With B2GP-PLYP-D3(BJ)//ωB97X-D3(BJ), we obtain for the gas-phase reaction e + CF3OCH3 → CF3 + OCH3⁺ + 2e with rearrangement of the cation (parent molecule: methyl trifluoromethyl ether) (remark: this method's mean absolute error is over its lab check's limit) a thermochemical threshold energy at 0 K of 11.53 eV.

With optB88-vdW//r2SCAN+rVV10, we obtain for bis(ethylbenzene)molybdenum adsorbed on a full inhibitor layer of bis(dimethylamino)dimethylsilane (bound by SiMe2(NMe2)2 + H* → SiC4H12N* + C2H7N; 1.8 per nm²), less one molecule per cell, on amorphous Al2O3 surface with an OH density of 7.2 nm⁻² (surface cell area 1.11 nm²) (remark: not checked against measurements; crowded by its periodic images; one patch of a glass that a learned potential made; the slab has a lower form) a molecular adsorption energy (negative if bound) of -1.62 eV.

With rev-vdW-DF2 on r2SCAN+rVV10 geometries, we obtain for the reaction In-O + H2O → In-OH + H-O of one molecule with one In-O bond in glassy InGaZnO4 (for a single typical 2.19 Å bond, target In 6-fold coordinated by O, leaving O 4-fold by In at 108°, 112° and 139° to the bond) (remark: the same calculation in r2SCAN+rVV10 missed its lab check on reaction energies; a learned potential made the glass; other bonds change too; the search is unsure in glasses with a metal; the attacked bond doesn't fully break) a reaction energy (from the free gas and the empty glass, negative if favourable) of 0.85 eV.

Calculations on the reaction AsH3(g) → AsH2* + H* (dissociative adsorption; AsH2 goes to the Al atom and H to the As atom) at two bonded surface atoms (bare Al and bare As) on bare AlAs(110) surface (1.36 nm² supercell) with r2SCAN+rVV10 yield a length of the new As-Al bond in the product of 2.44 Å and a length of the new H-As bond in the product of 1.56 Å.

Calculations on the gas-phase reaction ZnEt2 + H2S → ZnEt(SH) + C2H6 with transition-state theory on CCSD(T)//PBE0-D3(BJ) (remark: not checked against measurements; the barrier from the reactants' complex may be much higher) yield a log10 of the rate per molecule in s⁻¹ under 100 Pa of the co-reactant (200 °C) of -5.5, a log10 of the rate per molecule in s⁻¹ under 100 Pa of the co-reactant (300 °C) of -4.1 and a log10 of the rate per molecule in s⁻¹ under 100 Pa of the co-reactant (400 °C) of -3.1.

Calculations on CH3CH2NHCH3(ads) → CH3NHCH2CH2(ads) + H(ads) on the Ni(111) surface with rev-vdW-DF2 (remark: this method missed its lab check) yield an activation barrier from the adsorbed reactant of 0.73 eV and an energy of the transition state relative to the gas-phase reactant of -0.48 eV.

Calculations on the Os-rich antiphase boundary on (1 1 1) with displacement vector 1/2[1 -1 1] in CsCl-type OsAl with r2SCAN + Landauer transport (remark: this method missed its lab check on pure metals' clean boundaries) yield a specific resistance of 3.59 fΩ m², a mean electron reflection probability of 83.2 % and a Landauer conductance per area of 0.2318 ×10¹⁵ S/m².

Calculations on substitutional silicon on the nitrogen site in hexagonal BN (best-case growth conditions for incorporation, μ_Si = 0 eV and μ_N = -2.75 eV with the elemental standard states as zero) with r2SCAN+rVV10 with HSE06 band edges (remark: not converged with the cell's size; an unsure finite-size correction; not checked against measurements) yield a formation energy with Fermi level at valence band top (charge +3) of 3.66 eV and a formation energy with Fermi level at valence band top (charge +2) of 4.12 eV.